DFT results

crystal, symmetry, system, method, "m*_h,cond (HSE06 bands) [m_0]"
RbBiS2, R-3m, -, "a thermal average over PBEsol's bands (fitted to HSE06's, with spin-orbit coupling)", 1.342
half-Heusler NaMgP, -, carriers: holes, "a thermal average over PBEsol's bands (fitted to HSE06's, with spin-orbit coupling)", 1.156
LaHSe, P63/mmc, -, "a thermal average over PBEsol's bands (fitted to HSE06's, with spin-orbit coupling)", 0.594
B3 AlAs, -, carriers: holes, "a thermal average over PBEsol's bands (fitted to HSE06's, with spin-orbit coupling)", 0.576
B1 LiH, -, -, a thermal average over PBEsol's bands (fitted to HSE06's), 0.498
WB2Se2S2, P3m1, carriers: holes, "a thermal average over PBEsol's bands (fitted to HSE06's, with spin-orbit coupling)", 0.679
2H-PbI2, P-3m1, -, "a thermal average over PBEsol's bands (fitted to HSE06's, with spin-orbit coupling)", 0.652
chalcopyrite LiAlTe2, -, carriers: holes, "a thermal average over PBEsol's bands (fitted to HSE06's, with spin-orbit coupling)", 0.646
BeO, F-43m, carriers: holes, "a thermal average over PBEsol's bands (fitted to HSE06's, with spin-orbit coupling)", 1.628
antifluorite K2Se, -, -, "a thermal average over PBEsol's bands (fitted to HSE06's, with spin-orbit coupling)", 13.253